Computed values

With r²SCAN+rVV10, we obtain for amorphous hafnium zirconium titanium oxide (Hf0.53Zr0.34Ti0.13O2) (remark: a learned potential made the glass) an average Born effective charge of Hf of 5.10 e, an average Born effective charge of O of -2.53 e, an average Born effective charge of Ti of 4.76 e and an average Born effective charge of Zr of 5.17 e. Calculations on amorphous Hf88Si12 oxide with r²SCAN+rVV10 (remark: a learned potential made the glass) yield an average Born effective charge of Hf of 4.99 e, an average Born effective charge of O of -2.40 e and an average Born effective charge of Si of 3.55 e. Calculations on amorphous Hf71Al29 oxynitride with 30% N with r²SCAN+rVV10 (remark: a learned potential made the glass) yield an average Born effective charge of Al of 2.95 e, an average Born effective charge of Hf of 4.81 e, an average Born effective charge of N of -3.02 e and an average Born effective charge of O of -2.49 e. Calculations on amorphous SiSrON (36.2 at.% Si, 5.4 at.% Sr, 19.3 at.% O and 39.1 at.% N) with r²SCAN+rVV10 (remark: a learned potential made the glass) yield an average Born effective charge of N of -2.30 e, an average Born effective charge of O of -1.97 e, an average Born effective charge of Si of 3.15 e and an average Born effective charge of Sr of 2.51 e. Calculations on amorphous silicon boron oxide (B/(Si+B) = 0.09) with r²SCAN+rVV10 (remark: a learned potential made the glass; the cells have voids) yield an average Born effective charge of B of 2.17 e, an average Born effective charge of O of -1.60 e and an average Born effective charge of Si of 3.22 e. Calculations on amorphous HfSiON (22.4 at.% Hf, 13.8 at.% Si, 46.6 at.% O and 17.2 at.% N) with r²SCAN+rVV10 (remark: a learned potential made the glass) yield an average Born effective charge of Hf of 4.72 e, an average Born effective charge of N of -2.68 e, an average Born effective charge of O of -2.30 e and an average Born effective charge of Si of 3.45 e. Calculations on amorphous tin zinc tungsten oxide (Zn/(Sn+Zn+W) = 0.22, W/(Sn+Zn+W) = 0.13) with r²SCAN+rVV10 (remark: a learned potential made the glass) yield an average Born effective charge of O of -2.08 e, an average Born effective charge of Sn of 4.19 e, an average Born effective charge of W of 5.71 e and an average Born effective charge of Zn of 2.25 e. Calculations on amorphous ZrAlHfON (15.2 at.% Zr, 10.9 at.% Al, 10.1 at.% Hf, 57.4 at.% O and 6.4 at.% N) with r²SCAN+rVV10 (remark: a learned potential made the glass) yield an average Born effective charge of Al of 3.01 e, an average Born effective charge of Hf of 4.95 e, an average Born effective charge of N of -2.98 e, an average Born effective charge of O of -2.43 e and an average Born effective charge of Zr of 4.99 e. With r²SCAN+rVV10, we obtain for amorphous Si50Te50 oxide (remark: a learned potential made the glass) an average Born effective charge of O of -1.92 e, an average Born effective charge of Si of 3.57 e and an average Born effective charge of Te of 4.07 e. With r²SCAN+rVV10, we obtain for amorphous Hf56Zr39Ti5 oxide (remark: a learned potential made the glass) an average Born effective charge of Hf of 5.03 e, an average Born effective charge of O of -2.55 e, an average Born effective charge of Ti of 4.83 e and an average Born effective charge of Zr of 5.19 e. Calculations on amorphous silicon magnesium aluminum oxide (Mg/(Si+Mg+Al) = 0.13, Al/(Si+Mg+Al) = 0.08) with r²SCAN+rVV10 (remark: a learned potential made the glass) yield an average Born effective charge of Al of 2.71 e, an average Born effective charge of Mg of 2.04 e, an average Born effective charge of O of -1.65 e and an average Born effective charge of Si of 3.21 e. Calculations on amorphous lead zinc lanthanum tellurium oxide (Pb/(Pb+Zn+La+Te) = 0.29, Zn/(Pb+Zn+La+Te) = 0.17, La/(Pb+Zn+La+Te) = 0.1) with r²SCAN+rVV10 (remark: a learned potential made the glass) yield an average Born effective charge of La of 4.36 e, an average Born effective charge of O of -2.20 e, an average Born effective charge of Pb of 3.02 e, an average Born effective charge of Te of 3.53 e and an average Born effective charge of Zn of 2.26 e. Calculations on amorphous aluminum barium lanthanum silicon oxide (Ba/(Al+Ba+La+Si) = 0.3, La/(Al+Ba+La+Si) = 0.28, Si/(Al+Ba+La+Si) = 0.08) with r²SCAN+rVV10 (remark: a learned potential made the glass) yield an average Born effective charge of Al of 2.54 e, an average Born effective charge of Ba of 2.66 e, an average Born effective charge of La of 3.87 e, an average Born effective charge of O of -2.15 e and an average Born effective charge of Si of 3.03 e. With r²SCAN+rVV10, we obtain for amorphous Ge–Te–Se (48 at.% Ge, 29 at.% Te and 23 at.% Se) (remark: a learned potential made the glass) an average Born effective charge of Ge of 2.18 e, an average Born effective charge of Se of -2.15 e and an average Born effective charge of Te of -1.92 e. With r²SCAN+rVV10, we obtain for amorphous hafnium zirconium strontium oxide (Zr/(Hf+Zr+Sr) = 0.33, Sr/(Hf+Zr+Sr) = 0.07) (remark: a learned potential made the glass) an average Born effective charge of Hf of 4.95 e, an average Born effective charge of O of -2.52 e, an average Born effective charge of Sr of 2.68 e and an average Born effective charge of Zr of 5.13 e. With r²SCAN+rVV10, we obtain for amorphous lead gallium tellurium oxide (Ga/(Pb+Ga+Te) = 0.4, Te/(Pb+Ga+Te) = 0.14) (remark: a learned potential made the glass) an average Born effective charge of Ga of 2.91 e, an average Born effective charge of O of -2.21 e, an average Born effective charge of Pb of 2.85 e and an average Born effective charge of Te of 3.59 e. With r²SCAN+rVV10, we obtain for amorphous Al55Hf45 oxynitride with 46% N (remark: a learned potential made the glass) an average Born effective charge of Al of 2.83 e, an average Born effective charge of Hf of 4.52 e, an average Born effective charge of N of -2.82 e and an average Born effective charge of O of -2.36 e. Calculations on amorphous niobium tungsten tantalum oxide (W/(Nb+W+Ta) = 0.36, Ta/(Nb+W+Ta) = 0.28) with r²SCAN+rVV10 (remark: a learned potential made the glass; the cells have voids) yield an average Born effective charge of Nb of 5.92 e, an average Born effective charge of O of -2.24 e, an average Born effective charge of Ta of 6.50 e and an average Born effective charge of W of 5.76 e. With r²SCAN+rVV10, we obtain for amorphous hafnium aluminum lanthanum zirconium oxide (Al/(Hf+Al+La+Zr) = 0.26, La/(Hf+Al+La+Zr) = 0.15, Zr/(Hf+Al+La+Zr) = 0.13) (remark: a learned potential made the glass) an average Born effective charge of Al of 2.96 e, an average Born effective charge of Hf of 4.84 e, an average Born effective charge of La of 4.22 e, an average Born effective charge of O of -2.38 e and an average Born effective charge of Zr of 4.94 e. With r²SCAN+rVV10, we obtain for amorphous Si73Al27 oxynitride with 20% N (remark: a learned potential made the glass) an average Born effective charge of Al of 2.70 e, an average Born effective charge of N of -2.06 e, an average Born effective charge of O of -1.74 e and an average Born effective charge of Si of 3.19 e. With r²SCAN+rVV10, we obtain for amorphous tantalum titanium oxide (Ti/(Ta+Ti) = 0.18) (remark: a learned potential made the glass) an average Born effective charge of O of -2.52 e, an average Born effective charge of Ta of 6.28 e and an average Born effective charge of Ti of 5.16 e. With r²SCAN+rVV10, we obtain for amorphous titanium tellurium oxide (Ti0.51Te0.49O2) (remark: a learned potential made the glass) an average Born effective charge of O of -2.43 e, an average Born effective charge of Te of 4.42 e and an average Born effective charge of Ti of 5.33 e. With r²SCAN+rVV10, we obtain for amorphous Ge–Te–Se (28 at.% Ge, 48 at.% Te and 24 at.% Se) (remark: a learned potential made the glass) an average Born effective charge of Ge of 2.31 e, an average Born effective charge of Se of -1.56 e and an average Born effective charge of Te of -0.55 e. Calculations on amorphous zirconium germanium tellurium oxide (Zr0.32Ge0.05Te0.63O2) with r²SCAN+rVV10 (remark: a learned potential made the glass) yield an average Born effective charge of Ge of 3.84 e, an average Born effective charge of O of -2.24 e, an average Born effective charge of Te of 4.10 e and an average Born effective charge of Zr of 5.32 e. Calculations on amorphous silicon tin gallium indium oxide (Sn/(Si+Sn+Ga+In) = 0.27, Ga/(Si+Sn+Ga+In) = 0.23, In/(Si+Sn+Ga+In) = 0.2) with r²SCAN+rVV10 (remark: a learned potential made the glass) yield an average Born effective charge of Ga of 2.96 e, an average Born effective charge of In of 3.29 e, an average Born effective charge of O of -1.91 e, an average Born effective charge of Si of 3.32 e and an average Born effective charge of Sn of 3.92 e. With r²SCAN+rVV10, we obtain for amorphous Al60Ta40 oxide (remark: a learned potential made the glass) an average Born effective charge of Al of 3.00 e, an average Born effective charge of O of -2.08 e and an average Born effective charge of Ta of 5.35 e. With r²SCAN+rVV10, we obtain for amorphous silicon barium boron lanthanum oxide (Ba/(Si+Ba+B+La) = 0.3, B/(Si+Ba+B+La) = 0.18, La/(Si+Ba+B+La) = 0.07) (remark: a learned potential made the glass) an average Born effective charge of B of 2.09 e, an average Born effective charge of Ba of 2.63 e, an average Born effective charge of La of 3.88 e, an average Born effective charge of O of -1.81 e and an average Born effective charge of Si of 3.14 e. Calculations on amorphous SiZrON (36.3 at.% Si, 4.5 at.% Zr, 14.2 at.% O and 45 at.% N) with r²SCAN+rVV10 (remark: a learned potential made the glass) yield an average Born effective charge of N of -2.47 e, an average Born effective charge of O of -2.09 e, an average Born effective charge of Si of 3.33 e and an average Born effective charge of Zr of 4.43 e. Calculations on amorphous zinc gallium silicon tin oxide (Ga/(Zn+Ga+Si+Sn) = 0.24, Si/(Zn+Ga+Si+Sn) = 0.21, Sn/(Zn+Ga+Si+Sn) = 0.15) with r²SCAN+rVV10 (remark: a learned potential made the glass) yield an average Born effective charge of Ga of 2.90 e, an average Born effective charge of O of -1.90 e, an average Born effective charge of Si of 3.26 e, an average Born effective charge of Sn of 3.86 e and an average Born effective charge of Zn of 2.13 e. Calculations on amorphous silicon aluminum hafnium oxide (Al/(Si+Al+Hf) = 0.33, Hf/(Si+Al+Hf) = 0.29) with r²SCAN+rVV10 (remark: a learned potential made the glass) yield an average Born effective charge of Al of 2.87 e, an average Born effective charge of Hf of 4.47 e, an average Born effective charge of O of -1.92 e and an average Born effective charge of Si of 3.33 e. Calculations on amorphous Sn-doped ZnO (22 cation % Sn) with r²SCAN+rVV10 (remark: a learned potential made the glass) yield an average Born effective charge of O of -2.08 e, an average Born effective charge of Sn of 3.93 e and an average Born effective charge of Zn of 2.14 e. Calculations on amorphous gallium magnesium oxide (Mg/(Ga+Mg) = 0.05) with r²SCAN+rVV10 (remark: a learned potential made the glass) yield an average Born effective charge of Ga of 2.93 e, an average Born effective charge of Mg of 2.16 e and an average Born effective charge of O of -1.96 e.